DFT results

Task: estimate the a learned potential, on slabs that it relaxed and DFT didn't result for Ti2Hg2C (P-3m1) (face: (0 0 1)).
Answer: Wulff-averaged surface energy from slabs optimized by a machine learning interatomic potential without DFT relaxation 1.52 J m⁻², surface area share of the dominant form in the equilibrium morphology (slabs relaxed by ML potential, not DFT) 36 %, flatness of the equilibrium crystal shape from slabs relaxed with a machine-learning potential rather than DFT 1.33, Wulff shape elongation (MLIP-relaxed slabs, no DFT relaxation) 1, sphericity Ψ of the Wulff construction from slabs optimized with a machine-learned interatomic potential and not with DFT 0.88 and area fraction of {001} facets in the Wulff shape (MLIP-relaxed slabs, no DFT relaxation) 29 %

Task: estimate the r2SCAN meta-GGA result for NiGeSb (Pca2_1).
Answer: atomic volume 18.1 Å³ per atom